Calculated properties

* monoclinic ZrO2 in P21/c, Ge on Zr's site next to La on Zr's site, charge 0, spin 1/2, about C1 symmetry, nucleus: Zr with 7 O at 2.06 to 2.21 Å, 2.18 Å from the atom with the most spin: r2SCAN on HSE06 geometries (remark: a lower, rearranged state exists) CQ(⁹¹Zr) -25.9 MHz, Voronoi spin population of the atom -0.006 electrons